formula; space group; system; theory; remark; result
CsTlIn2Br4; P2/m; on the lattice of CsTlIn2I4; r2SCAN meta-GGA; -; "nearest-neighbor distance averaged over all atoms 3.549 Å; ⟨d⟩ from the Br site to its 6 NNs 3.608 Å"
LaAg4Zn2; I4/mmm, no. 139; on the lattice of LaAg4Al2; r2SCAN meta-GGA; -; "nearest-neighbor distance averaged over all atoms 2.785 Å; ⟨d⟩ from the Zn site to its 10 NNs 2.855 Å"
Li4CaN2; I41/amd, no. 141; -; PBEsol+D3; -; volume 12.6 Å³ per atom
Mn3Mg2STe4; R3m, no. 160; -; r2SCAN meta-GGA; not the ground state; lowest zone-center optical phonon frequency (negative if imaginary) 25.56 1/cm
CdMgSSe; R3m, no. 160; -; HSE06 hybrid DFT; -; theoretical smallest valence-to-conduction band gap at the same k-point 2.179 eV
ordered TaMo0.5W2.5; P-4m2, no. 115; -; DFT (PBEsol); -; electrical resistivity at 300 K 5.1 μΩ·cm
Ti3Mo2Pd; P4/mmm, no. 123; -; r2SCAN meta-GGA; -; formation energy per atom -0.29 eV atom⁻¹
YCu2GeSi; I4mm, no. 107; -; DFT (PBEsol); -; lowest zone-center optical phonon frequency (negative if imaginary) 93.44 1/cm
Cd3Hg3S4Se2; P3m1, no. 156; -; PET-OMAD-S+D3(BJ) (machine-learned potential); -; formation energy per atom -0.40 eV atom⁻¹
Na2Mg2Si2O7; P-31m, no. 162; -; PET-OMAD-S (machine-learned potential); -; "elastic constant C44 43.49 GPa; Voigt-Reuss-Hill Poisson ratio ν_VRH 0.270; longitudinal wave speed cL in a polycrystal 7.946 km/s; S-wave velocity of the polycrystalline material 4.463 km/s; θD from the mean sound velocity 669.8 K"
LaTiN2; R-3m, no. 166; -; HSE06 hybrid DFT; -; "average DOS within approximately ±0.2 eV of the Fermi level 0.232 states/eV per atom; mean magnitude of the group velocity on the Fermi surface 7.799 10⁵ m/s"
YAgSe2; P-3m1, no. 164; -; HSE06 hybrid DFT; -; electron effective mass 0.63 m0
C15 TiCo2; -; +3% biaxial strain in the (110) plane; HSE12; -; theoretical band gap Eg 0.00 eV
ZrGe3Si2N8; R-3m, no. 166; -; MS0; -; electron effective mass 0.35 m0
YLuAgO2; I4mm, no. 107; -; r2SCAN meta-GGA; -; lowest zone-center optical phonon frequency (negative if imaginary) 67.92 1/cm
HfTaIn4; P4/mmm, no. 123; -; HISS+SOC; -; average DOS within approximately ±0.2 eV of the Fermi level 0.365 states/eV per atom